Q: What does r²SCAN+rVV10 give for initially bare NiAl(110), after adsorbing 13.0 S per nm² (0.92 nm² cell) (remark: a rebuilt layer, which a real surface needn't reach; from a provisional projection; r2SCAN+rVV10's magnetism here may be an artefact)?
A: The mean ICOHP for S-Al pairs where the added S binds to 3 Al is -4.85 eV and the mean ICOBI per S–Al bond, added S with 3 Al neighbours is 0.67.